First-principles data

r2SCAN+rVV10 predicts that a bilayer of H-WSTe (S-W-Te from the bottom) on H-WSTe (Te-W-S from the bottom) in AbA CbC stacking (stacking order: bottom → top, anions: uppercase) (remark: not checked against measurements) has a ΔE_tot w.r.t. AbA BaB stacking of 1.11 meV per unit cell, a vdW gap d_vdW (atomic plane to atomic plane) of 3.025 angstrom, a wavenumber of the rigid-layer shear mode of 14.4 cm^-1 and a rigid-layer LBM frequency of 24.3 cm^-1.